Formula  System  Method  Remark  Kinetic energy (KE) of the substrate atoms at a simulation time of 482.3 fs [eV]  Kinetic energy (KE) of the substrate atoms at a simulation time of 524.3 fs [eV]
(100)-oriented Si slab with a 2×1 reconstruction and every dimer atom singly terminated by F  one impact of a neutral 25 eV Xe atom, vertical incidence, aimed 0.1 Å from the highest Si, line passing 0.59 Å from an F at z = +1.5 Å and 0.10 Å from an Si at z = 0 (z up from the top), slab 0 K, depth below the host's top atom, negative above  r²SCAN molecular dynamics  one trajectory, not a mean  5.03  4.36